First-principles data

DFT-r2SCAN predicts that the 193Ir Mössbauer spectrum of CoIrZnAl in F-43m has a δ(Ir) relative to metallic Ir of 0.14 mm/s, a quadrupolar splitting for Ir of -0.01 mm/s, an iridium electric field gradient (V_zz) of -0.047 ×10²¹ V/m² and an asymmetry parameter of the electric field gradient at Ir of 0.00.
DFT-r2SCAN predicts that the 193Ir Mössbauer spectrum of NiIrO4 in Cmmm has a δ(Ir) relative to metallic Ir of 0.69 mm/s, a quadrupolar splitting for Ir of 4.94 mm/s, an iridium electric field gradient (V_zz) of 29.0 ×10²¹ V/m² and an asymmetry parameter of the electric field gradient at Ir of 0.82.
DFT-r2SCAN predicts that the 193Ir Mössbauer spectrum of La4NiIr in C2/m has a δ(Ir) relative to metallic Ir of 3.75 mm/s, a quadrupolar splitting for Ir of -1.39 mm/s, an iridium electric field gradient (V_zz) of -8.86 ×10²¹ V/m² and an asymmetry parameter of the electric field gradient at Ir of 0.34.
r²SCAN+rVV10 predicts that the 193Ir Mössbauer spectrum of LaIrSb2 in Cmmm has a δ(Ir) relative to metallic Ir of 0.08 mm/s, a quadrupolar splitting for Ir of 5.90 mm/s, an iridium electric field gradient (V_zz) of 37.2 ×10²¹ V/m² and an asymmetry parameter of the electric field gradient at Ir of 0.40.
DFT-r2SCAN predicts that the 193Ir Mössbauer spectrum of CaBi2IrO8 in Cmmm has a δ(Ir) relative to metallic Ir of 0.08 mm/s, a quadrupolar splitting for Ir of -2.29 mm/s, an iridium electric field gradient (V_zz) of -14.9 ×10²¹ V/m² and an asymmetry parameter of the electric field gradient at Ir of 0.05.
DFT-r2SCAN gives the 193Ir Mössbauer spectrum of Eu3IrO7 in Cmcm a δ(Ir) relative to metallic Ir of 0.05 mm/s, a quadrupolar splitting for Ir of -3.05 mm/s, an iridium electric field gradient (V_zz) of -19.7 ×10²¹ V/m² and an asymmetry parameter of the electric field gradient at Ir of 0.16.
DFT-r2SCAN gives the 193Ir Mössbauer spectrum of Ba4SrIr in C2/c a δ(Ir) relative to metallic Ir of 3.06 mm/s, a quadrupolar splitting for Ir of 1.24 mm/s, an iridium electric field gradient (V_zz) of 7.55 ×10²¹ V/m² and an asymmetry parameter of the electric field gradient at Ir of 0.64.
DFT-r2SCAN gives the 193Ir Mössbauer spectrum of Sr2YbIrO6 in P21/c a δ(Ir) relative to metallic Ir of 0.00 mm/s, a quadrupolar splitting for Ir of 1.86 mm/s, an iridium electric field gradient (V_zz) of 11.6 ×10²¹ V/m² and an asymmetry parameter of the electric field gradient at Ir of 0.50.
r²SCAN+rVV10 gives the 193Ir Mössbauer spectrum of BaCaIr2Si2 in P4mm a δ(Ir) relative to metallic Ir of 0.02 mm/s, a quadrupolar splitting for Ir of 1.57 mm/s, an iridium electric field gradient (V_zz) of 10.0 ×10²¹ V/m² and an asymmetry parameter of the electric field gradient at Ir of 0.32.
DFT-r2SCAN predicts that the 193Ir Mössbauer spectrum of Mg2InIrO6 in R3 has a δ(Ir) relative to metallic Ir of -0.17 mm/s, a quadrupolar splitting for Ir of 4.06 mm/s, an iridium electric field gradient (V_zz) of 26.2 ×10²¹ V/m² and an asymmetry parameter of the electric field gradient at Ir of 0.14.